Calculated properties

Crystal, Space group, System, Functional, Remark, Result
the reaction CCH2CCHCHCC* → CCHCHCC* + CH2C* on Ir(100), -, -, harmonic transition-state theory on rev-vdW-DF2, "this method missed its lab check on barriers; the barrier may be too low, as DFT didn't follow the whole path", "log10 of the forward rate constant in s⁻¹ (200 °C) 2.2; log10 of the forward rate constant in s⁻¹ (300 °C) 4.2; log10 of the forward rate constant in s⁻¹ (400 °C) 5.7; log10 of the backward rate constant in s⁻¹ (300 °C, per site at unit coverages) 5.1"
gas-phase ion-pair formation e⁻ + HfCp(OMe) → Hf(OMe)⁺ + Cp⁻ + e⁻, -, -, CCSD(T)//ωB97X-D3(BJ), not checked against measurements; spin-contaminated, thermochemical threshold energy at 0 K 8.62 eV
(0001)-oriented hexagonal La2O3 with a hydroxylated surface carrying 10.0 OH sites per nm², -, "Zr atom (in C4H13N2OZr; bonded to 2 N and O, and to 3 O of the surface) of the adsorbed product of the step O-Zr(NMe2)3* + H2O → O-Zr(NMe2)2(OH)* + HNMe2 (earlier: Zr(NMe2)4 binds at O-H and loses NMe2 as HNMe2), 0.83 nm⁻² coverage", r2SCAN ΔSCF on r2SCAN+rVV10 geometries, "not checked against measurements; one of several forms of this termination; the surface is metastable, as it has a lower form; the product may have lower forms; a little less sure, as it converged slowly; less sure for a transition metal in a compound", core-level Zr 3d5/2 binding-energy shift (relative to Zr bonded to 4 N in gaseous Zr(NMe2)4) -1.04 eV; final-state (screening) part of the Zr 3d5/2 shift (relative to Zr bonded to 4 N in gaseous Zr(NMe2)4) -0.60 eV
alpha-quartz silica, -, "(N_O–Hf_Si) defect complex, charge +1, spin 1, about C1 symmetry, nucleus: O with 1 Si at 1.61 Å and 1 Hf at 1.88 Å, 2.86 Å from the atom with the most spin", DD-PBE0 on HSE06 geometries, -, isotropic ¹⁷O hyperfine coupling a -2.01 MHz; axial ¹⁷O hyperfine coupling b (A∥ = a + 2b) -1.38 MHz; quadrupole coupling eQVzz/h of ¹⁷O -2.77 MHz; net spin on the atom (in its Voronoi cell) 0.013 electrons
"hydroxylated bixbyite In2O3(111), with 3.4 bridging OH per nm²", -, "surface In atom (bonded to 5 O; 1.5 Å below the adsorbate-free surface's top heavy atom) beside the adsorbed product of the step O-InMe2* + H2O → O-InMe(OH)* + CH4 (earlier: InMe3 binds at O-H and loses Me as CH4), coverage 0.56 per nm²", r2SCAN+rVV10, the product may have lower forms, shortest bond length In-O 2.09 Å; longest bond length In-O 2.28 Å
rs-AlN with 8.33 cation% Ca and 8.33 cation% Sn, -, "cell and ions relaxed to zero stress, single Al40Ca4Sn4N48 SQS cell", HSE06 on r2SCAN+rVV10 geometries, the same calculation in r2SCAN+rVV10 missed its lab check, energy relative to the wurtzite phase 343.1 meV per formula unit
monoclinic ZrO2, P21/c, "C on O's site next to Ca on Zr's site, in its lowest form at each charge", DFT-r2SCAN, not checked against measurements, "lowest principal value of the elastic dipole (positive if it expands the crystal) (charge +4, Fermi level at the valence band top) 15.4 eV; middle principal value of the elastic dipole (positive if it expands the crystal) (charge +4, Fermi level at the valence band top) 18.7 eV; highest principal value of the elastic dipole (positive if it expands the crystal) (charge +4, Fermi level at the valence band top) 24.2 eV"
amorphous HfO2 with 6.7 OH groups/nm², -, "C atom (in C6H16HfN2; bonded to 3 H and N; one of 2 alike) of the adsorbed product of the step O-H* + O-Hf(NEtMe)3* → (O)2Hf(NEtMe)2* + HNEtMe (earlier: Hf(NEtMe)4 binds at O-H and loses NEtMe as HNEtMe), 0.84 nm⁻² coverage", r2SCAN on r2SCAN+rVV10 geometries, "one small patch, and a learned potential made the glass; the product may have lower forms", "Bader charge of C (ground state) 0.46 e; Bader charge of C (with the core hole, counting its charge) -0.74 e; adsorbate's gain of Bader electrons with the core hole (which overstates the charge transfer) 0.13; range of the initial-state C 1s shifts over the like atoms (highest less lowest) 0.15 eV"
cubic rhodium, "Fm-3m, No. 225", "cleavage along a (111) plane doped with Se at Rh sites, 4.0 Se atoms/nm² (1 per 4 primitive surface cells), charge-neutral supercell, cleaved between atomic layers 2.19 Å apart", DFT-r2SCAN, not checked against measurements; r2SCAN probably overstates the clean faces' magnetism, relaxed work of separation (both faces together) 3.18 J/m²
hexagonal palladium silicide, "P-62m, No. 189", "Sb_Si defect, lowest-energy inequivalent site, rich limits bounded by the elemental phases or spontaneous vacancy formation, competing compounds not considered", optB86b-vdW on r2SCAN geometries, not checked against measurements, "solution energy (Pd-rich, Sb from bulk Sb) -1.20 eV; solution energy (Si-rich, Sb from bulk Sb) 0.82 eV"
hydroxyl-terminated α-Al2O3(0001) (15.3 μ-OH/nm²), -, "band of the Ru-C stretch of C bonded to three C and Ru (mixed with the antisymmetric Ru-C stretch of CH bonded to two C and Ru; one mode per cell) at the reacting site after the step O-H* + Ru(EtCp)2 → O-Ru(EtCp)* + EtCpH, supercell cross-section 1.4 nm²", rev-vdW-DF2, such values missed their lab check in r2SCAN+rVV10; the product may have lower forms, harmonic wavenumber 438 cm-1
β-Si3N4(0001) with 6.0 NH2 and 6.0 NH per nm², -, "band of the Si-N stretch of NH2 bonded to Si (mixed with the motion of the slab's own bonds; rock of NH2 bonded to Si; 8 modes per cell) at the reacting site after the step N-H* + MoCl5 → N-MoCl4* + HCl, 1.5 nm² cell", r2SCAN+rVV10, "such values missed their lab check in r2SCAN+rVV10; other bonds also changed, which the equation doesn't show; the product may have lower forms", harmonic wavenumber (intensity-weighted mean) 885 cm-1; harmonic wavenumber with D in place of H 809 cm-1
Cu substituting for Si at the coincidence interface of Si-terminated NiSi2(111) with N-terminated TiN(111), -, "substituting for Si 3.2 Å from the interface plane, one solute atom per 0.88 nm², matched at 7:12 surface cells, rotated by 10.9°, TiN strained by -2.8% and -2.8%", DFT-r2SCAN, "not checked against measurements; an idealized interface, with no sites tried inside the TiN", segregation energy from a substitutional site in bulk NiSi2 (negative if bound) 1.05 eV
the aqueous cleavage of the Si-O bond of SiF3-OSi(OH)3 (a cluster model of SiO2) by F⁻, -, "4 further explicit waters, etchant at 1 mol/L, associative path", ωB97M-V/SMD//B3LYP-D4, this method missed its lab check, "Gibbs energy barrier at 25 °C (largest rise from the reactants or any minimum reached first) 40.0 kJ/mol; log10 of the Eyring rate per bond in s⁻¹ (25 °C, 1 mol/L of etchant) 5.8"
gaseous Al(iPr-amd)I2, -, "10 Pa in 100 Pa of N2, iPr-amd: N,N'-diisopropylacetamidinate", unimolecular rate theory on r2SCAN-D4//PBE0-D3(BJ), the same calculation in ωB97M-V missed its lab check on main-group rates, log10 of an upper bound on the total one-step unimolecular decomposition rate in s⁻¹ (400 °C) -1.8
gaseous Ti(NMe2)2(OH)2, -, name: bis(dimethylamido)dihydroxotitanium, binary-encounter-Bethe (BEB) theory on G0W0 levels//ωB97X-D3(BJ), not checked against measurements, total electron-impact ionization cross section at 70 eV 25.6 Å²; total electron-impact ionization cross section at 100 eV 25.3 Å²; total electron-impact ionization cross section at 200 eV 20.4 Å²; total electron-impact ionization cross section at 500 eV 12.2 Å²; total electron-impact ionization cross section at 1000 eV 7.44 Å²